1. MnBeO₃ (R3̄c, No. 167): PBE ρ_calc 4.42 g/cm^3, E_coh 5.37 eV atom⁻¹
2. SnCo₂Ag₂Se₅ (C2, No. 5): r2SCAN E_f -0.30 eV atom⁻¹
3. LuCsCl₄ (P2/c, No. 13): PBE ρ_calc 3.26 g/cm^3, energy relative to competing phases 27 meV atom⁻¹, E_coh 4.00 eV atom⁻¹
4. Fe₃Cu₄LaO₁₂ (Im3̄, No. 204): r2SCAN E_f -1.36 eV atom⁻¹
5. Sn₈Si₁₇O₃₂S₁₈ (R3̄m, No. 166): r²SCAN+rVV10 E_f -2.10 eV atom⁻¹
6. Ac₂CaS₄ (I4̄2d, No. 122): r2SCAN ρ_calc 5.79 g/cm^3, energy relative to competing phases 26 meV atom⁻¹, E_coh 5.48 eV atom⁻¹
7. MoNbZrB₇ (R3̄m, No. 166): PBE V/N 9.3 Å³/atom
8. SrHgO2 (P63/mmc): r2SCAN E_f -1.79 eV atom⁻¹